First-principles data

| Crystal | Space group | System | Functional | Theoretical E_gap [eV] | experiment |
|---|---|---|---|---|---|
| t-zirconia | - | - | RS-DDH | 5.89 | band gap = 5.8 eV (tetragonal) |
| Y2InGaC2O2 | P3m1 | SL with (m, n) = (1, 1) | TASK | 2.19 | - |